Computed values

compound	system	method	remark	initial-state chemical shift of the Zn 1s binding energy from its mean in the defect-free film [eV]	defect-induced initial-state shift in the Zn 1s binding energy of the same atom [eV]
a-InGaZnO4 (cooling rate 3 K/ps)	Zn atom (bonded to 4 O; 3.60 Å from the defect) at an O vacancy holding one H (charge -1; as H on metal; the missing O was bonded to 2 Ga and 1 Zn; nearest metals Ga at 1.6 Å, Zn at 1.7 Å, Ga at 2.1 Å, Ga at 3.1 Å and Zn at 3.5 Å)	DFT-r2SCAN	not checked against measurements; a learned potential made the glass; it may ionize in a larger cell; metals trap two of the electrons, and in HSE06 such forms are almost never as stable as charge +1; without the cell's charged background, about 0.2 eV higher per unit of positive charge; with the core hole its sign may differ	-0.19	-0.18